Calculated properties

formula, symmetry, case, theory, result
Sr₂Zn₂O₂SeS, "P3m1, #156", negative charge carriers (e⁻), HSE06+SOC, Seebeck coefficient at 600 K (doping 1e+18 per cm³) -422 μV/K; Seebeck coefficient at 600 K (doping 1e+19 per cm³) -231 μV/K; Seebeck coefficient at 600 K (doping 1e+20 per cm³) -83 μV/K
PtIn6Si2O9, Fm-3m, -, DFT-r2SCAN, formation energy -2.02 eV/atom